## Ga2Al2AsSb3 (space group Pmm2), Pm order
PET-OMAD-S (machine-learned potential) results
energy relative to the Pmm2 order: 1.009 meV/atom

## Ti4Pd2Si3Ge (space group Amm2)
HSEsol results
volume: 14.5 Å³ per atom